First-principles data

Q: What does PBE0-D3(BJ)/SMD//B3LYP-D4 give for the aqueous cleavage of the Sn-O bond of Sn(CH3)(OH)2-OSn(OH)2CH3 (a cluster model of a tin-oxo resist) by water (helped by NH3) (3 further explicit waters, etchant at 1 mol/L, hydrolysis) (remark: this method missed its lab check; includes the metal's uptake of water; the metal may hold too few waters; forms with a further bridge, which can be much lower, were left out)?
A: The Gibbs free energy of the reactant complex relative to the separated reactants at 25 °C is -14.7 kJ/mol and the free energy of the product complex with respect to the isolated reactants at 25 °C is -13.1 kJ/mol.

Q: What does ωB97M-V/C-PCM//B3LYP-D4 give for Si nitride Si-N bond cleavage by HF + H<sub>3</sub>O⁺ (Si(NHSiH<sub>3</sub>)(NH<sub>2</sub>)<sub>2</sub>-NHSiH<sub>3</sub> cluster, water as solvent) (extra explicit H2O: 3, etchant: 1 mol/L, preassociated, mechanism: associative) (remark: this method missed its lab check)?
A: The Gibbs free energy of the reactant complex relative to the separated reactants at 25 °C is -32.5 kJ/mol, the Gibbs free energy change at 25 °C from the separated reactants to transition state 1 (Si-F bond-forming step) is -17.8 kJ/mol, the G(first intermediate, adduct) − G(separated reactants) at 25 °C is -115.4 kJ/mol, the ΔG<sub>TS2</sub> relative to the free reactants (Si-O bond forming, T = 25 °C) is -59.7 kJ/mol, the relative Gibbs energy of the adduct INT2 (25 °C, separated reactants as zero) is -89.1 kJ/mol and the G(INT3, adduct) − G(separated reactants) at 25 °C is -62.1 kJ/mol.

Task: estimate the r2SCAN-D4/SMD//B3LYP-D4 result for Si–O bond cleavage in Si(OH)<sub>3</sub>-OSiH<sub>3</sub> (SiO<sub>2</sub> cluster model) by HO<sub>2</sub>⁻ in aqueous solution with the anion's O–O bond left intact (explicit solvation by 3 further H2O, 1 mol dm⁻³ etchant, by an associative mechanism) (remark: this method missed its lab check).
Answer: Gibbs free energy of the reactant complex relative to the separated reactants at 25 °C -23.8 kJ/mol, Gibbs free energy change at 25 °C from the separated reactants to transition state 1 (Si-O bond-forming step) 14.0 kJ/mol, Gibbs free energy change for forming the intermediate adduct from the separated reactants at 25 °C 0.9 kJ/mol, Gibbs free energy of TS2 (Si–O bond cleavage) relative to the separated reactants at 25 °C 40.2 kJ/mol and free energy of the product complex with respect to the isolated reactants at 25 °C -7.6 kJ/mol

Q: What does LC-ωPBE-D3(BJ)/SMD//B3LYP-D4 give for Si-O cleavage by aqueous HF<sub>2</sub>⁻ etchant in a Si(OH)<sub>3</sub>-OB(OH)<sub>2</sub> cluster model of BSG (borosilicate glass) (explicit solvation by 3 further H2O, 1 mol dm⁻³ etchant, by an associative mechanism) (remark: this method missed its lab check)?
A: The Gibbs free energy of the reactant complex relative to the separated reactants at 25 °C is 10.7 kJ/mol, the Gibbs free energy change at 25 °C from the separated reactants to transition state 1 (Si-F bond-forming step) is 40.0 kJ/mol, the G(first intermediate, adduct) − G(separated reactants) at 25 °C is 25.9 kJ/mol, the G<sub>rel</sub> of the 2nd TS (H transfer, 25 °C, reference: reactants at infinite separation) is 40.4 kJ/mol, the relative Gibbs energy of the adduct INT2 (25 °C, separated reactants as zero) is 32.9 kJ/mol and the free energy of the third transition state (Si-O bond breaking) with respect to the isolated reactants at 25 °C is 44.5 kJ/mol.

Q: What does LC-ωPBE-D3(BJ)/SMD//B3LYP-D4 give for Si nitride Si-N bond cleavage by HF<sub>2</sub>⁻ (Si(NH<sub>2</sub>)<sub>2</sub>F-NHSiH<sub>3</sub> cluster, aqueous phase) (no further explicit waters, etchant at 1 mol/L, associative path) (remark: this method missed its lab check; with so few waters the separated reactants lie too high, so the etchant seems too reactive)?
A: The Gibbs free energy of the reactant complex relative to the separated reactants at 25 °C is 17.6 kJ/mol, the Gibbs free energy change at 25 °C from the separated reactants to transition state 1 (Si-F bond-forming step) is 41.2 kJ/mol, the G(first intermediate, adduct) − G(separated reactants) at 25 °C is 13.9 kJ/mol, the G<sub>rel</sub> of the 2nd TS (H transfer, 25 °C, reference: reactants at infinite separation) is 48.1 kJ/mol, the relative Gibbs energy of the adduct INT2 (25 °C, separated reactants as zero) is 19.4 kJ/mol and the free energy of the third transition state (Si-N bond breaking) with respect to the isolated reactants at 25 °C is 41.3 kJ/mol.

Q: What does ωB97M-V/SMD//B3LYP-D4 give for the aqueous cleavage of the Si-O bond of Si(OSi(OH)3)(OH)2-OSi(OH)3 (a cluster model of SiO2) by HF2⁻ (explicit solvation by 3 further H2O, 1 mol dm⁻³ etchant, by an associative mechanism) (remark: this method missed its lab check)?
A: The Gibbs free energy of the reactant complex relative to the separated reactants at 25 °C is -13.3 kJ/mol, the Gibbs free energy of the first transition state (Si-F bond formation and H transfer) relative to the separated reactants at 25 °C is 29.3 kJ/mol, the G(first intermediate, adduct) − G(separated reactants) at 25 °C is 18.6 kJ/mol, the relative Gibbs energy of the adduct INT2 (25 °C, separated reactants as zero) is 20.7 kJ/mol, the free energy of the third transition state (Si-O bond breaking) with respect to the isolated reactants at 25 °C is 25.4 kJ/mol and the free energy of the product complex with respect to the isolated reactants at 25 °C is -7.8 kJ/mol.

Q: What does ωB97M-V/C-PCM//B3LYP-D4 give for the aqueous cleavage of the Sn-O bond of Sn(OH)3-OSn(OH)2CH3 (a cluster model of a tin-oxo resist) by OH⁻ (3 further explicit waters, etchant at 1 mol/L, hydrolysis) (remark: this method missed its lab check; includes the metal's uptake of water; the metal may hold too few waters; forms with a further bridge, which can be much lower, were left out)?
A: The Gibbs free energy of the reactant complex relative to the separated reactants at 25 °C is -94.8 kJ/mol, the ΔG‡ (Sn–O cleavage, 25 °C, vs. separated reactants) is -69.0 kJ/mol and the free energy of the product complex with respect to the isolated reactants at 25 °C is -75.6 kJ/mol.

Q: What does ωB97M-V/SMD//B3LYP-D4 give for the aqueous cleavage of the Ge-Si bond of GeH(GeH3)2-SiH3 (a cluster model of SiGe) by HF (3 further explicit waters, etchant at 1 mol/L, direct path with no adduct) (remark: this method missed its lab check)?
A: The Gibbs free energy of the reactant complex relative to the separated reactants at 25 °C is 27.7 kJ/mol, the ΔG‡ relative to separated reactants (Ge-F forming, Ge-Si breaking, H transfer, 25 °C) is 198.5 kJ/mol and the free energy of the product complex with respect to the isolated reactants at 25 °C is 19.2 kJ/mol.

Q: What does ωB97M-V/SMD//B3LYP-D4 give for the aqueous cleavage of the Si-O bond of Si(OSiH3)2(CH3)-OSiH3 (a cluster model of a low-k organosilicate) by water (helped by H2PO4⁻) (3 further explicit waters, etchant at 1 mol/L, associative path) (remark: this method missed its lab check)?
A: The Gibbs free energy of the reactant complex relative to the separated reactants at 25 °C is 26.3 kJ/mol, the Gibbs free energy change at 25 °C from the separated reactants to transition state 1 (Si-O bond-forming step) is 80.2 kJ/mol, the G(first intermediate, adduct) − G(separated reactants) at 25 °C is 73.5 kJ/mol, the relative Gibbs energy of the adduct INT2 (25 °C, separated reactants as zero) is 81.8 kJ/mol, the Gibbs energy ΔG at 25 °C of transition state 3 (silicon–oxygen bond cleavage accompanied by hydrogen transfer) referenced to infinitely separated reactants is 84.6 kJ/mol and the free energy of the product complex with respect to the isolated reactants at 25 °C is 29.7 kJ/mol.

Q: What does ωB97M-V/SMD//B3LYP-D4 give for OH⁻-mediated Si–O bond scission in the SiO<sub>2</sub> model cluster Si(OH)<sub>3</sub>-OSi(OH)<sub>3</sub> in water (explicit solvation by 4 further H2O, 1 mol dm⁻³ etchant, by an associative mechanism) (remark: this method missed its lab check)?
A: The Gibbs free energy of the reactant complex relative to the separated reactants at 25 °C is -37.7 kJ/mol, the ΔG‡(TS1) relative to separated reactants (Si–O formation + 2 H transfers, 25 °C) is 27.6 kJ/mol, the Gibbs free energy change for forming the intermediate adduct from the separated reactants at 25 °C is 0.7 kJ/mol, the Gibbs free energy of TS2 (Si–O bond cleavage) relative to the separated reactants at 25 °C is 18.2 kJ/mol and the free energy of the product complex with respect to the isolated reactants at 25 °C is -16.2 kJ/mol.

Task: estimate the ωB97M-V/C-PCM//B3LYP-D4 result for Si-Ge bond oxidation in an aqueous medium with HO<sub>2</sub>⁻ as the oxidant (SiGe represented by a SiH<sub>2</sub>(OH)-Ge(SiH<sub>3</sub>)<sub>3</sub> cluster) (multistep oxidation in 1 M etchant with 3 extra explicit solvent waters) (remark: this method missed its lab check).
Answer: Gibbs free energy of the reactant complex relative to the separated reactants at 25 °C -14.1 kJ/mol, Gibbs free energy change at 25 °C from the separated reactants to transition state 1 (Si-O bond-forming step) 15.5 kJ/mol, Gibbs free energy change for forming the intermediate adduct from the separated reactants at 25 °C -25.3 kJ/mol, Gibbs energy at 25 °C of the 2nd TS (forming bond Ge–O, breaking bonds Si–Ge and O–O, one hydrogen transfer) minus that of the separated reactants -2.4 kJ/mol and free energy of the product complex with respect to the isolated reactants at 25 °C -438.5 kJ/mol

Q: What does r2SCAN-D4/SMD//B3LYP-D4 give for the aqueous cleavage of the Si-C bond of Si(OH)3-C≡CH (a cluster model of a low-k film, as made or after a plasma) by HF (explicit solvation by 3 further H2O, 1 mol dm⁻³ etchant, by an associative mechanism) (remark: this method missed its lab check)?
A: The Gibbs free energy of the reactant complex relative to the separated reactants at 25 °C is 11.0 kJ/mol, the ΔG‡(TS1) relative to separated reactants (Si–F formation + 2 H transfers, 25 °C) is 48.2 kJ/mol, the Gibbs free energy change for forming the intermediate adduct from the separated reactants at 25 °C is 26.4 kJ/mol, the TS2 free energy relative to the reactants at infinite separation (Si-C breaking, transfer of 2 H, T = 25 °C) is 75.2 kJ/mol and the free energy of the product complex with respect to the isolated reactants at 25 °C is -66.2 kJ/mol.